First-principles data

We ran PBEsol ΔSCF on r2SCAN+rVV10 geometries on a surface Ga atom (bonded to 4 O, and to N of the adsorbate; 0.8 Å below the adsorbate-free surface's top heavy atom; one of 2 alike) beside intact adsorbed ZrCp(NMe2)3 on OH-terminated amorphous InGaZnO₄ (6.9 OH nm⁻²) (coverage 0.86 per nm²) (remark: its lab check passed, but had no case like this; one small patch, and a learned potential made the glass; the surface is metastable, as it has a lower form; its calibration, in a metal, may not carry over; at best metastable, as a reacted form is lower) and found that its binding energy Eb of the gallium 2p3/2 level with respect to the vacuum level of the surface without adsorbates (calibrated to one measured line) is 1121.72 eV.